Simulation summary

Q: What does GGA-PBEsol give for the band of the antisymmetric C-H stretch of CH3 bonded to N (the higher in wavenumber of 2 such; 2 modes per cell) at the reacting site before the step O-Hf(C5H5)(NMe2)(OH)* + H2O → O-Hf(C5H5)(OH)2* + HNMe2 (earlier: HfCp(NMe2)3 binds at O-H and loses NMe2 as HNMe2, then H2O replaces the grafted group's NMe2 with OH, releasing HNMe2) on α-cristobalite SiO2(101) with 4.9 single silanols per nm² (1.6 nm² cell) (remark: such values missed their lab check in r2SCAN+rVV10)?
A: The harmonic wavenumber (intensity-weighted mean) is 3019 cm-1.